When Ga2MoN4 (R-3) is calculated with r²SCAN with the gap of HSE06, with independent particles, the maximum principal index of refraction at λ = 532 nm is 2.65. We ran r²SCAN with the gap of HSE06, with independent particles on zinc-blende GaN and found that its maximum principal index of refraction at λ = 532 nm is 2.34. When PbTa2O6 (C2/c) is calculated with r²SCAN with the gap of HSE06, with independent particles, the maximum principal index of refraction at λ = 532 nm is 2.41. We ran r²SCAN with the gap of HSE06, with independent particles on Ga2 N4 W1 (#148) and found that its maximum principal index of refraction at λ = 532 nm is 2.46. When BaPbTi2O6 (Amm2) is calculated with r²SCAN with the gap of HSE06, with independent particles, the maximum principal index of refraction at λ = 532 nm is 2.48. We ran r²SCAN with the gap of HSE06, with independent particles on Ba1 O6 Sn1 Ti2 (#160) and found that its maximum principal index of refraction at λ = 532 nm is 2.62.